formula & case & method & remark & energy relative to the bulk rutile (P42/mnm) phase without strain [meV per cation] & energy of the equally strained crystal that it was cut from relative to the bulk rutile (P42/mnm) phase without strain [meV per cation] \\
\hline
unsupported ultrathin film of rutile-phase TiO2 (P42/mnm) consisting of 6 cation planes parallel to (100) & biaxial strain ε = -2%, bare surfaces & r2SCAN+rVV10 & not checked against measurements; these methods wrongly put other TiO2 phases below rutile & 348.4 & 25.2 \\